Calculated properties

When HgZnSnTe4 (P-421m, no. 113) is calculated with r2SCAN+rVV10, the density is 6.38 g/cm³, the energy above competing phases is 22 meV/atom and the cohesive energy is 2.53 eV/atom.

When WRh2 (P21/m, no. 11) is calculated with r²SCAN, the density is 15.15 g/cm³, the energy above competing phases is 37 meV/atom, the cohesive energy is 6.51 eV/atom and the states at Fermi level is 0.63 per eV per atom.